r2SCAN, from the optical spectrum predicts that O12Sr4Ta3V (space group P4/mnc, tetragonal) (wavelength: 555, thickness: 200) has an intraband plasma energy ħω_p of 2.16 eV. r2SCAN, from the optical spectrum predicts that AlMg2N12Ti9 (space group R3m, rhombohedral) has an intraband plasma energy ħω_p of 3.88 eV. r2SCAN, from the optical spectrum predicts that Se2SnY3 (space group P-3m1, trigonal) has an intraband plasma energy ħω_p of 3.34 eV. r2SCAN, from the optical spectrum predicts that cubic strontium cobaltite has an intraband plasma energy ħω_p of 4.52 eV. r2SCAN, from the optical spectrum gives Al2N11ZnZr7 (space group P31m, trigonal) (wavelength: 555, thickness: 200) an intraband plasma energy ħω_p of 2.16 eV. r2SCAN, from the optical spectrum predicts that Ca3Y2C10 (space group Immm) has an intraband plasma energy ħω_p of 4.03 eV. r2SCAN, from the optical spectrum gives BiMo2NaO6 (space group Fm-3m, cubic) an intraband plasma energy ħω_p of 3.93 eV. r2SCAN, from the optical spectrum predicts that Sc2Ta2C3N (space group I4/mmm) has an intraband plasma energy ħω_p of 4.94 eV.